Computed values

Compound; Space group; Case; Theory; Remark; Calculated band gap [eV]
rhombohedral InAlAsCl; R3m; -; PBE0@PBE; -; 2.41
SrCd2As2; P-3m1; +3% uniaxial strain along [1-100]; DFT (PBE); doubtful: the gap is so narrow that the bands may be crossed or inverted; 0.13
orthorhombic Al₃AsSb₂; Imm2; +2.4% equibiaxial strain in (001); WC; -; 0.83
hexagonal tin carbide (SnC); P6₃mc; -; HSE06@PBE; -; 1.53